| Compound | Space group | System | Functional | Remark | Result |
|---|---|---|---|---|---|
| CdNaRbO2 | #119 | - | HSE06 | - | calculated band gap 2.33 eV |
| cadmium oxyorthosilicate | #129 | - | QSGW | - | lowest direct quasiparticle bandgap at the QSGW level 4.22 eV |
| tetragonal barium yttrium tantalate(1 1 0) surface | - | - | r2SCAN | on (110), next to Ba and O | ΔE‡_diss(H2*, r²SCAN) 0.34 eV; energy barrier for dissociating gaseous H2 on the surface (r²SCAN) 0.202 eV; r2SCAN dissociative adsorption energy of H2 (adjacent fragments) 0.11 eV; ETS for H2 dissociation in r2SCAN 0.20 eV |
| SrAcRh | Pmmn | (001) surface | r2SCAN | - | work function φ 2.31 eV |
| tetragonal Nb3Si | - | interstitial carbon | r2SCAN | - | binding energy of a single interstitial C atom 0.03 eV; ΔV_rel(C_i) 6.7 Å^3; change in the cell's net magnetic moment due to a single carbon interstitial 0.00 μB |
| Bi4Te5S | Cm | (010) surface | r²SCAN+rVV10 | - | E_surf 0.57 J m-2 |
| Nb3Sb | #121 | - | r2SCAN | - | K0 169 GPa |
| As16S17 | #1 | - | r²SCAN+rVV10 | - | E_form -0.14 eV atom⁻¹ |
| Mg2Ag3 | I4/mmm | (110) surface | RPBE | - | hydrogen adsorption energy calculated with the RPBE functional 0.14 eV |
| Ga5Ti2 | #63 | - | r2SCAN | - | net spin moment 0.00 μB/atom |
| Rh4Ce4Si3 | #15 | - | r2SCAN | - | average volume per atom 19.8 Å^3/atom |
| Nb3Ru4Zn | P4/mmm | (001) surface | r2SCAN | - | E_surf 2.45 J m-2 |
| Zn12CdMg3S16 | #217 | - | r2SCAN | - | average volume per atom 20.4 Å^3/atom |
| Hg6EuNa | #187 | - | r2SCAN | - | shear modulus 10 GPa; Young modulus 27 GPa |
| V2GdO4(1 1 0) surface | #141 | - | r2SCAN | - | E_surf 1.57 J m-2 |
| Al4Y4O11 | #1 | calcium-on-yttrium substitution | the study of a defect (r²SCAN, against HSE06's band edges, with one trapped carrier's self-interaction removed) | - | formation energy of the defect with the Fermi level at mid-gap, under growth conditions that favour it -0.77 eV |
| AlCdAsSe | #160 | - | r²SCAN+rVV10 | - | flatness of the equilibrium crystal shape 1; mean surface energy of the equilibrium morphology 0.682 J m-2 |
| Ca2Rh3Si5 | Ibam | (101) surface | r2SCAN | - | adsorption energy E_ads of H at the r2SCAN level -0.33 eV; adsorption energy E_ads of S at the r2SCAN level -1.768 eV; r²SCAN adsorption energy difference ΔE_H* − ΔE_S* 1.43 eV |
| Sc2(SeO3)(SeO4)(TeO3) | P21/c | neutral O vacancy, O-rich | r²SCAN+rVV10 | - | defect formation enthalpy ΔHf 1.05 eV |
| Ge2Te | #63 | - | r²SCAN+D4 | - | K0 33 GPa |
| Zn(NH3)CO3 | #33 | - | QSGW | - | calculated band gap 9.04 eV |
| ZnMn3La2Ge4 | #115 | - | r2SCAN | - | net spin moment 0.00 μB/atom |
| BaNb2O6 | C2221 | (112) surface | r2SCAN | - | E_surf 1.00 J m-2 |
| CaSi2B2O8(1 -1 0) surface | #2 | - | r²SCAN+rVV10 | - | E_surf 0.86 J m-2 |